- diamond cubic Si (Fd-3m, No. 227), Au-Se pair (Au_Si–Se_Si), charge +1, spin 1, about C3v symmetry, nucleus: Si with 4 Si at 2.35 to 2.36 Å, 5.92 Å from the atom with the most spin, mean of 6 alike: PBEsol on HSE06 geometries (remark: the ground state is unsure) Voronoi spin population of the atom 0.034 electrons
- gaseous AsO2F, name: fluorodioxoarsenic: binary-encounter-Bethe (BEB) theory on G0W0 levels//ωB97X-D3(BJ) (remark: not checked against measurements) total electron-impact ionization cross section Q_ion(15 eV) 0.278 Å², total electron-impact ionization cross section Q_ion(20 eV) 1.48 Å², total electron-impact ionization cross section Q_ion(30 eV) 3.64 Å², total electron-impact ionization cross section Q_ion(50 eV) 5.87 Å², total electron-impact ionization cross section Q_ion(70 eV) 6.69 Å², total electron-impact ionization cross section Q_ion(100 eV) 6.94 Å²
- V_In near the interface of coherently strained In0.5Ga0.5As on InP(001), 8.1 Å into the In0.5Ga0.5As from interface 1, at a site bonded to 4 As: TASK (remark: one site in one model; one charge is only metastable; the defect moves or rebonds away from this site; not converged with the cell's size; the same calculation in HSE06 missed its lab check) thermodynamic charge-state transition energy (+3/+1) from the valence band top of In0.5Ga0.5As -0.12 eV, thermodynamic charge-state transition energy (+2/+1) from the valence band top of In0.5Ga0.5As -0.35 eV
- bare Al(111), surface Al atom (bonded to 7 Al, and to N and O of the adsorbate; 0.3 Å above the adsorbate-free surface's top heavy atom) beside reacted NO (split into N (on Al) and O (on Al)), coverage 0.91 per nm²: r²SCAN ΔSCF on r²SCAN+rVV10 geometries (remark: its lab check passed, but had no case like this; other products may be lower) binding energy of the Al 2p3/2 photoemission line (zero at the Fermi level, calibrated using one measured line) 73.17 eV, Al 2p3/2 relative binding energy (substrate line set to zero) 0.52 eV, Al 2p3/2 BE shift from the substrate line (initial-state part only) 0.07 eV, Al 2p3/2 XPS shift due to final-state effects, measured from the substrate's own peak 0.45 eV
- gas-phase dissociation La(OH)(OEt)2 → La(OH)(OEt) + OEt: B2GP-PLYP-D3(BJ)//ωB97X-D3(BJ) (remark: not checked against measurements; a structure keeps a stray imaginary mode) ΔE_diss(0 K) 4.61 eV
- the reactant complex of the gas-phase protolysis MoO2Cl2 + CH3CH2OH → MoO2(CH3CH2O)Cl + HCl, singlet: ωB97M-V//ωB97X-D3(BJ) (remark: not checked against measurements) enthalpy change from the free reactants at 298 K -50.2 kJ/mol
- clean Ti(0001), ordered monolayer of the carboxylic acid C9H18O2 (R-COOH → RCOO* + ½ H2, R = octyl), 4.49 molecules per nm², 1 per cell: BEEF-vdW on rev-vdW-DF2 geometries (remark: not checked against measurements; r2SCAN+rVV10's magnetism here may be an artefact; a carboxylate has bent over, and binds through its carbon too; without spin, though the layer may be magnetic) per-molecule reaction energy ΔEr (from the uncoated surface and gaseous reactant, ΔEr < 0 favorable) -4.79 eV
- the reaction Rh(hfac)(CO)2* → Rh(CO)2* + hfac* on Rh(211) precovered with 5.6 CH3 per nm², 1.78 nm² cell, hfac: hexafluoroacetylacetonate: RPBE//rev-vdW-DF2 (remark: a lower path may have been missed; only an estimate, as no saddle converged; DFT didn't follow the whole path) transition-state energy relative to the gas-phase reactant 2.99 eV